DFT results

crystal & space group & theory & remark & result \\
\hline
scandium tin telluride Sc2SnTe4 & No. 12 & r2SCAN+rVV10 shifted to the HSE06 gap & - & calculated offset of the absorption onset above the band gap 0.70 eV; direct absorption onset at α = 10 μm⁻¹ 1.86 eV; coefficient of direct absorption for 589 nm light 27 per μm; ideal solar cell efficiency for a 0.5 μm thick absorber with direct absorption only 5.0 % \\
Rb2Co(H2P2O7)2·2H2O & P-1 & r2SCAN+U & - & E(VB) − E(VB−1) in the spin channel of the valence-band maximum 0.02 eV; separation of the valence-band edges of the two spin channels 0.57 eV \\
Y-Co-Cu compound Y4CoCu3 & No. 25 & r²SCAN & - & electronic DOS at the Fermi energy 0.68 per eV per atom \\
manganese plutonium fluoride MnPuF6 & No. 225 & r2SCAN+U & - & onset of opposite-spin states below the top of the valence band 3.26 eV; opposite-spin conduction band edge above the CBM 1.31 eV \\
Er2ZnS2O14Te2 & No. 2 & r2SCAN shifted to the HSE06 gap & 4f levels left out & direct absorption onset at α = 1 μm⁻¹ 5.96 eV; calculated offset of the absorption onset above the band gap 0.13 eV; direct absorption onset at α = 10 μm⁻¹ 5.98 eV; coefficient of direct absorption for 589 nm light 0.00 per μm; ideal solar cell efficiency for a 0.5 μm thick absorber with direct absorption only 0.0 % \\
calcium nickel iridium oxide Ca7NiIr2O12 & No. 155 & HSE & - & maximum magnitude of the atomic-sphere moment μ(Ni) 1.70 Bohr magnetons; maximum magnitude of the atomic-sphere moment μ(Ir) 0.49 Bohr magnetons \\
Pd5Te6 & C2/m & r²SCAN & - & G-modulus 18.4 GPa; Young's modulus E 50.1 GPa; Poisson's coefficient ν 0.36; theoretical density 8.23 g/cm3; K 60.0 GPa; universal anisotropic index 3.5 \\
Mg-Fe-Rh compound MgFeRh2 & No. 225 & r²SCAN & - & ⟨q_Bader⟩(Mg) 1.59 e; ⟨q_Bader⟩(Fe) 0.59 e; ⟨q_Bader⟩(Rh) -1.09 e \\
rhodium iridium germanide RhIrGe4 & No. 15 & r²SCAN & - & ρλ figure of merit along the worst transport axis 12.4 ×10⁻¹⁶ Ω m² \\
Au-Al-Sn compound Au2AlSn & No. 11 & r²SCAN & - & electron occupation of the 5p subshell per tin atom 2.5; centroid of the occupied Sn 5p PDOS (E_F = 0) -3.76 eV \\
VP2O6 & C2/c & r2SCAN+U & - & elastic constant C44 49.2 GPa; elastic constant C55 44.9 GPa; elastic constant C66 85.7 GPa; elastic constant C15 1.5 GPa; elastic constant C25 -9.0 GPa; elastic constant C35 -23.0 GPa \\
sodium lanthanum rhodium oxide NaLa2RhO6 & No. 14 & r²SCAN & - & ⟨q_Bader⟩(Na) 0.86 e; ⟨q_Bader⟩(La) 2.17 e; ⟨q_Bader⟩(Rh) 1.79 e; ⟨q_Bader⟩(O) -1.16 e \\
Sr-Au-Al compound Sr2AuAl7 & No. 115 & r²SCAN & - & bare intraband plasma frequency ħω_p 4.14 eV; minimum Drude plasma frequency over polarization directions 1.74 eV; lowest bulk plasmon energy 12.90 eV; total solar absorptance of an opaque surface 39 %; visible light transmission (VLT) through a 10 nm film 15 %; hyperbolic window width 0.00 eV \\
scandium platinum indium germanide Sc2Pt2In3Ge & No. 8 & r²SCAN & - & electron occupation of the 5p subshell per indium atom 2.3; centroid of the occupied In 5p PDOS (E_F = 0) -3.55 eV; electron occupation of the 4s subshell per germanium atom 1.4; centroid of the occupied Ge 4s PDOS (E_F = 0) -9.47 eV; electron occupation of the 4p subshell per germanium atom 3.0; centroid of the occupied Ge 4p PDOS (E_F = 0) -4.07 eV \\
Ba-Zn-Bi compound BaZnBi3 & No. 31 & r2SCAN+rVV10 & - & hyperbolic window width 0.00 eV; mean imaginary part of the interband dielectric function from 800 to 2500 nm 38 \\
Ca-Mg-Zn compound Ca3MgZn4 & No. 123 & r²SCAN & - & principal EFG component V_zz at the Mg site -0.10 ×10²¹ V/m²; quadrupole asymmetry parameter for magnesium 0.00; Mg quadrupolar coupling constant C_Q (absolute value) 0.458 MHz; maximum magnesium nuclear quadrupole resonance (NQR) frequency 0.137 MHz \\
HgPuV2O8 & C2/m & r2SCAN shifted to the HSE06 gap & - & direct absorption onset at α = 1 μm⁻¹ 3.30 eV; calculated offset of the absorption onset above the band gap 0.18 eV; direct absorption onset at α = 10 μm⁻¹ 3.60 eV; coefficient of direct absorption for 589 nm light 0.00 per μm; ideal solar cell efficiency for a 0.5 μm thick absorber with direct absorption only 1.7 % \\
Nb-Ni-Sn compound NbNi9Sn2 & No. 123 & r²SCAN & - & Nb–Ni nearest-neighbor distance 2.54 Å; nearest-neighbour Ni–Ni distance 2.54 Å; Ni–Sn nearest-neighbor distance 2.60 Å \\
Rh3YSiB & No. 187 & r²SCAN & - & reflectivity (450 nm) 48 %; reflectivity (550 nm) 61 %; reflectivity (633 nm) 62 %; reflectivity (650 nm) 62 % \\
cesium scandium vanadium oxide CsScV2O7 & No. 5 & r2SCAN shifted to the HSE06 gap & - & n (λ = 589 nm, E at 14° to c) 1.76; n (E ∥ b, λ = 589 nm) 1.86; refractive index at 589 nm for light polarized at 11° to a 1.92 \\
Nb3CSb & No. 63 & r²SCAN & - & optical absorption per unit volume of a small spherical particle in water between 400 and 700 nm 13 μm²/μm³; optical absorption per unit volume of a small spherical particle in water between 700 and 1350 nm 4.9 μm²/μm³ \\
C14H8N2 & No. 14 & r2SCAN+rVV10 & - & electron DOS effective mass 4.5 mₑ; N_c at 300 K 2.4e+20 cm^-3; energy offset of the second conduction band from the first 0.00 eV; effective mass (holes) 5.8 mₑ; hole DOS mass m_dh 4.9 mₑ; VB effective density of states at 300 K 2.7e+20 cm^-3 \\
Ba-Ag-Sn compound Ba3Ag2Sn2 & No. 12 & r²SCAN & - & elastic constant C44 20.3 GPa; elastic constant C55 17.1 GPa; elastic constant C66 9.6 GPa; elastic constant C15 4.5 GPa; elastic constant C25 3.9 GPa; elastic constant C35 4.2 GPa \\
IrI3 & C2/m & r2SCAN+rVV10 & - & atomic volume 32.8 Å³/atom \\
Y-Pd-Zn-Ga compound Y2Pd4ZnGa3 & No. 115 & r²SCAN & - & interband ε_2 at 0.5 eV 93; interband ε_2 at 0.75 eV 53; interband ε_2 at 1 eV 38; interband ε_2 at 1.25 eV 25; interband ε_2 at 1.5 eV 16; interband ε_2 at 2 eV 9.6 \\
ScLiAs2O7 & No. 5 & r²SCAN & - & Sc quadrupolar coupling constant C_Q (absolute value) 9.19 MHz; maximum scandium nuclear quadrupole resonance (NQR) frequency 1.93 MHz; principal EFG component V_zz at the As site 12.7 ×10²¹ V/m²; quadrupole asymmetry parameter for arsenic 0.14; As quadrupolar coupling constant C_Q (absolute value) 95.3 MHz; maximum arsenic nuclear quadrupole resonance (NQR) frequency 47.8 MHz \\
barium rhodium iridium oxide Ba2RhIrO6 & No. 12 & r²SCAN & - & electron occupation of the 2p subshell per oxygen atom 5.0; DOS-weighted average of E − E_VBM over occupied O 2p states -3.84 eV \\
Sc2BC2 & No. 139 & r²SCAN & - & optical absorption per unit volume of a small spherical particle in water between 400 and 700 nm 17 μm²/μm³; optical absorption per unit volume of a small spherical particle in water between 700 and 1350 nm 8.1 μm²/μm³ \\
strontium antimonide SrSb & No. 194 & r2SCAN+rVV10 & - & interband ε_2 at 0.5 eV 0.00; interband ε_2 at 0.75 eV 0.01; interband ε_2 at 1 eV 0.06; interband ε_2 at 1.25 eV 0.10; interband ε_2 at 1.5 eV 0.14; interband ε_2 at 2 eV 2.8 \\
Cs2CrF6 & Fm-3m & HSE & - & maximum magnitude of the atomic-sphere moment μ(Cr) 1.64 Bohr magnetons \\
gadolinium palladium aluminum germanide Gd3PdAl3Ge2 & No. 189 & r²SCAN & - & Pd–Al nearest-neighbor distance 2.68 Å; Al–Ge nearest-neighbor distance 2.77 Å; Gd–Pd nearest-neighbor distance 2.91 Å \\
terbium copper tungsten oxide TbCuW2O8 & No. 2 & r²SCAN & 4f levels left out & energy above hull (E_hull) 22 meV per atom; theoretical density 8.05 g/cm3; E_form (SOC) -2.443 eV atom⁻¹ \\